First-principles data

We ran r2SCAN+rVV10 on Pca2₁ ZrO2 with 6.25% Gd on cation sites, compensated by vacancies on 1.56% of O sites ((111) film, -1% biaxial strain, Zr30Gd2O63 SQS cell, homogeneous polarization switching via Pbcm with O crossing the cation planes) (remark: 4f levels left out) and found that its volume per cation site (at the transition state) is 33.41 Å³ and its calculated band gap (at the transition state) is 3.5 eV.

When the gas-phase ion-pair formation e⁻ + Ru(Me-amd)(CO)2 → Ru(Me-amd)(CO)⁻ + CO⁺ + e⁻ (Me-amd: N,N'-dimethylacetamidinato) is calculated with PBE0-D3(BJ)//ωB97X-D3(BJ) (remark: not checked against measurements), the thermochemical threshold energy at 0 K is 15.47 eV.

When the reaction Ir(CH2CHCH2)3(g) + 9 HCOOH(g) → Ir(s) + 18 CO(g) + 33/2 H2(g) is calculated with ωB97M(2) with measured sublimation enthalpies (remark: the same calculation in ωB97M-V missed its lab check), the reaction enthalpy at 298 K is 13.16 eV.

We ran r2SCAN+rVV10 on the reaction O(surface) + 2 HF(g) → 2 F(surface) + H2O(g) on initially bare wurtzite ZnO(10-10) after replacing 1.5 O per nm² by 2 F apiece (simulation cell with a 1.34 nm² cross-section parallel to the surface) (remark: not checked against measurements) and found that its mean reaction energy (from zero up to this coverage) is -1.75 eV and its mean reaction energy (from 0.7 per nm² up to this coverage) is -1.80 eV.

We ran r2SCAN+rVV10 with PBEsol's Born charges and ε∞ on a rutile-type TiO2–SiO2 superlattice with (110) interfaces (1 and 3 cation planes in turn, stress-free, space group Pmm2, the ideal rutile cell's axes a ≤ b, single domain at 0 K and fixed strain) (remark: this method missed its lab check; undoped rutile TiO2 comes out much too soft) and found that its lowest principal static permittivity is 16.5, its middle principal static permittivity is 19.0 and its highest principal static permittivity is 20.1.

We ran ωB97X-D3(BJ) on the gas-phase reaction WCl5 + SiH3OSiOSiH3 → W(SiCl(OSiH3)2)Cl4 (second reactant: a molecular model of a twofold Si, which is a silylene; surface modeled: silica) (remark: the new group bends back onto the metal, which a surface may not allow; the bond is only partly broken in the product) and found that its W-Cl distance (broken bond, in the product) is 2.73 Å, its W-Cl Mayer bond order (broken bond, in the product) is 0.34, its W-Si distance (new bond in the product) is 2.49 Å, its W-Si Mayer bond order (new bond in the product) is 0.88, its Si-Cl distance (new bond in the product) is 2.11 Å and its Si-Cl Mayer bond order (new bond in the product) is 0.93.

When wurtzite AlN with Mg on 6.25% of the cation sites and Mo on 2.08% of the cation sites (stress-free, one quasi-random Al44Mg3MoN48 cell) is calculated with r2SCAN+rVV10 (remark: this method missed its lab check), the electromechanical coupling kt² is 8.4 %.

When the surface reaction TiF4* + AlCl3* → AlCl3F* + TiF3* on the Al-terminated γ-TiAl(110) surface is calculated with harmonic transition-state theory on r2SCAN+rVV10//rev-vdW-DF2 (remark: the same calculation in rev-vdW-DF2 missed its lab check on barriers; the energy of spin polarization is rev-vdW-DF2's; the slab's lower magnetic state isn't used), the log10 of the backward rate constant in s⁻¹ (300 °C, per site at unit coverages) is 12.5.

We ran r2SCAN+rVV10 on adsorbed Co(CO)3(NO) on clean TiN(100) (coverage 0.86 × 10¹⁴ cm⁻², molecular state) (remark: partly dissociated, with a bond stretched by over 18%) and found that its shortest bond from adsorbate Co to surface Ti is 2.92 Å, its shortest bond from adsorbate O to surface Ti is 1.91 Å, its shortest bond from adsorbate N to surface Ti is 1.87 Å, its largest change in Co-N bond length on adsorption is 0.367 Å, its largest change in N-O bond length on adsorption is 0.203 Å and its largest change in Co-C bond length on adsorption is -0.064 Å.

We ran scalar-relativistic r2SCAN on a free pair of neutral sulfur and iodine atoms (lowest-energy state found, separate α and β spatial orbitals) and found that its net number of unpaired spins (1.2 Å apart) is 1, its net number of unpaired spins (1.3 Å apart) is 1, its net number of unpaired spins (1.4 Å apart) is 1, its net number of unpaired spins (1.5 Å apart) is 1, its net number of unpaired spins (1.6 Å apart) is 1 and its net number of unpaired spins (1.8 Å apart) is 1.

We ran scalar-relativistic ωB97M-V on a free pair of neutral copper and iridium atoms (lowest state found, impact parameter b = 0, vs. Ecm) (remark: not checked against measurements) and found that its distance of closest approach (at 300 eV) is 0.870 Å, its distance of closest approach (at 1000 eV) is 0.656 Å and its distance of closest approach (at 3000 eV) is 0.4823 Å.

We ran r2SCAN on HSE06 geometries on Ru at an interstitial site in Si-I (charge +1, spin 1/2, about D2d symmetry, nucleus: Si with 4 Si at 2.33 to 2.36 Å, 4.8 Å from the atom with the most spin, mean of 4 alike) (remark: the isotropic part lacks core polarization) and found that its isotropic ²⁹Si hyperfine coupling a is 4.23 MHz and its axial ²⁹Si hyperfine coupling b (A∥ = a + 2b) is 0.20 MHz.